First-principles data

AuAg2Sn2 (space group Pmma, no. 51), in the AuCo2Sn2 lattice / r²SCAN / mean distance to the nearest neighbour 2.630 Å / mean distance from the Ag site to its first shell of neighbours 2.694 Å
SiO2 (space group Ia-3d, no. 230), (111)-plane biaxial strain: +1.5% / GGA-PBEsol / static dielectric constant 3.6 [expt.: unstrained SiO2 (amorphous): static permittivity = 3.78 (298 K)]
Gd3Pd20P6 (space group Fm-3m, no. 225) / PBE+U / calculated gap between filled and empty bands at the mesh's k-points, which can be wider than the band gap (0 if under 0.1 eV) 0.00 eV
MgCu2GeTe4 (space group Pmm2, no. 25) / r²SCAN / volume 28.6 Å³ per atom
Pd2Al3 (space group P6_3/mmc, no. 194) / r²SCAN / formation energy -0.57 eV per atom
Zr2Co3Ni (space group R-3m, no. 166) / HSE06 / calculated band gap 0.00 eV
PbHfSiO5 (space group C2/c) / GGA-PBEsol / formation energy -2.76 eV per atom
CaPS3 (space group R-3, no. 148), [1-100] axis strained uniaxially by +4.5% / HSE06+D3 / calculated band gap 3.79 eV
CdAl2O4 (space group Imma) / r²SCAN / calculated smallest direct gap 2.872 eV
CoPtPd2 (space group Pmm2, no. 25) / r²SCAN (remark: without LO-TO splitting) / highest zone-center phonon frequency 214 cm⁻¹
MgIn2Se4 (space group P-42m, no. 111) / LDA / elastic constant C33 47.47 GPa / elastic constant C44 24.67 GPa / Poisson's ratio (Hill average) 0.303 / longitudinal speed of sound in a polycrystal 3.534 km/s / transverse speed of sound in a polycrystal 1.877 km/s / elastic Debye temperature 208.4 K
YFeCd5 (space group P4/mmm, no. 123), (110)-plane biaxial strain: -1.6% / r²SCAN (remark: not the ground state) / net magnetic moment 0.00 μB per atom
Nb5Te4 (space group I4/m, no. 87), shear strain of +3.38% between the [001] and [100] directions / GGA-PBEsol / calculated band gap 0.00 eV
HgCu7 (space group Fm-3m) / HSE06 / calculated band gap 0.00 eV
CdZn4S2Se3 (space group R3m), +2.4% biaxial strain in the (0001) plane / GGA-PBEsol / volume 22.9 Å³ per atom
LaCdPS (space group R-3m, no. 166), shear strain of +3.6% between the [0001] and [1-100] directions / SOGGA / calculated band gap 0.72 eV